According to HSE06, RbK2TlBr4 [P2/m, No. 10] (remark: doubtful) has a hole effective mass (harmonic mean over directions) of 1.752 mₑ.
According to PBEsol, Y3Lu3WO12 [R3, No. 146] has a transverse acoustic velocity vT in polycrystalline form of 2.998 km s⁻¹ and a Debye temperature derived from elastic moduli of 424.8 K.
At the r2SCAN level, In3GaSbAs3 [Amm2, No. 38] (under biaxial strain of +3.6% in the (100) plane, other dimensions fixed) shows a lowest Γ-point phonon frequency excluding acoustic modes (imaginary reported as negative) of 47.39 cm⁻¹.
According to PBEsol, LaRhGe [I4_1md, No. 109] has a lowest Γ-point phonon frequency excluding acoustic modes (imaginary reported as negative) of 26.24 cm⁻¹.